First-principles data

- Pb$_3$Hf$_2$O$_{10}$(120) in Pca2$_1$: DFT (r2SCAN) specific surface energy 1.32 J/m²
- Pb$_2$RuI$_6$(0001) in P$\bar{3}$1m: DFT (r2SCAN) specific surface energy 0.02 J/m²
- MoFeSi(111) in F$\bar{4}$3m, spin polarization neglected: DFT (r2SCAN) specific surface energy 2.73 J/m²
- RhPO$_4$ (rhodium phosphate) in Cmcm, (011) facet: DFT (r2SCAN) specific surface energy 1.38 J/m²